First-principles data

Compound	Case	Method	Remark	Vertical transition level relative to the a-InGa3Zn2O8 valence band maximum, q = -1 → -2 [eV]	Energy gained by relaxing the defect in charge state -2 from the geometry of charge state -1 [eV]	ΔQ (-1/-2) [amu^½ Å]
interstitial O near the interface of amorphous HfO2 on amorphous InGa3Zn2O8	0.0 Å into the amorphous HfO2 from interface 2, bonded to 2 O at charge +2, bonded to 2 Hf + 1 In + 1 Zn at charge -2	DFT-HSE06	one site in one model; a metastable level; includes a wider rearrangement of the stack; the defect moves or rebonds away from this site; not converged with the cell's size; this method missed its lab check; includes rebonding	3.42	1.90	32.5